Calculated properties

Task: estimate the r2SCAN result for a dilute C solute in Hf2BN (space group Cmcm).
Answer: heat of solution of C on N's site -2.62 eV, heat of solution of C on N's site at saturation -0.44 eV and change of volume by one atom of C on N's site 2.5 Å³